Within r2SCAN shifted to the HSE06 gap, CeSrNa$_{2}$S$_{4}$ [P2/m, No. 10] is found to have a theoretical onset above band gap of 0.33 eV, an onset of direct absorption at 10 per μm of 2.83 eV, a direct absorption at 589 nm of 0.00 per μm and an efficiency of an ideal solar cell 0.5 μm thick by direct absorption of 12.5 %.
GaPSeS$_{3}$ [P1, No. 1] was studied in DFT (r2SCAN), where its field gradient Vzz (Se) equals 42.0 ×10²¹ V/m² and its field gradient's asymmetry (Se) equals 0.97.